| crystal | system | theory | remark | result |
|---|---|---|---|---|
| two-atom system of uncharged Y and Hg in free space | lowest electronic state found, unrestricted calculation | scalar-relativistic r2SCAN | - | excess of α over β electrons at an interatomic distance of 0.8 Å 1; excess of α over β electrons at an interatomic distance of 0.9 Å 1; excess of α over β electrons at an interatomic distance of 1 Å 1; excess of α over β electrons at an interatomic distance of 1.1 Å 1; excess of α over β electrons at an interatomic distance of 1.2 Å 3; excess of α over β electrons at an interatomic distance of 1.3 Å 3 |
| an isolated pair of neutral F and Rh atoms | lowest electronic state found, spin-unrestricted | scalar-relativistic r2SCAN | - | excess of α over β electrons at an interatomic distance of 0.2 Å 2; excess of α over β electrons at an interatomic distance of 0.25 Å 2; excess of α over β electrons at an interatomic distance of 0.3 Å 2; excess of α over β electrons at an interatomic distance of 0.35 Å 2; excess of α over β electrons at an interatomic distance of 0.4 Å 2; excess of α over β electrons at an interatomic distance of 0.45 Å 2 |
| an isolated pair of neutral Li and Ne atoms | lowest electronic state found, spin-unrestricted | scalar-relativistic r2SCAN | - | excess of α over β electrons at an interatomic distance of 0.25 Å 1; excess of α over β electrons at an interatomic distance of 0.3 Å 1; excess of α over β electrons at an interatomic distance of 0.35 Å 1; excess of α over β electrons at an interatomic distance of 0.4 Å 1; excess of α over β electrons at an interatomic distance of 0.45 Å 1; excess of α over β electrons at an interatomic distance of 0.5 Å 1 |
| two-atom system of uncharged Zr and Tl in free space | lowest electronic state found, unrestricted calculation | scalar-relativistic LDA | unlike r2SCAN's | excess of α over β electrons at an interatomic distance of 0.4 Å 1; excess of α over β electrons at an interatomic distance of 1.3 Å 3; excess of α over β electrons at an interatomic distance of 1.5 Å 3; excess of α over β electrons at an interatomic distance of 1.8 Å 1; excess of α over β electrons at an interatomic distance of 2 Å 1; excess of α over β electrons at an interatomic distance of 2.2 Å 1 |